Computed values

Formula	Space group	Theory	Result
Al₂Ni₅Sc	I4/mmm	r2SCAN	orbital-resolved DOS at EF for Sc 3d (eV⁻¹ per Sc atom) 0.16; orbital-resolved DOS at EF for Ni 3d (eV⁻¹ per Ni atom) 0.36; orbital-resolved DOS at EF for Al 3p (eV⁻¹ per Al atom) 0.20
SnAlZn₂Rh₄	P4/mmm	r2SCAN	real part ε1 of the complex permittivity for 633 nm light 3.1; imaginary dielectric function ε2(633 nm) 19